DFT results

With r2SCAN, we obtain for a neutral vacant nitrogen site in Li<sub>4</sub>MgZr<sub>3</sub>N<sub>6</sub> [#166] (nitrogen chemical potential at its upper limit) an E<sub>f</sub> of 4.1 eV.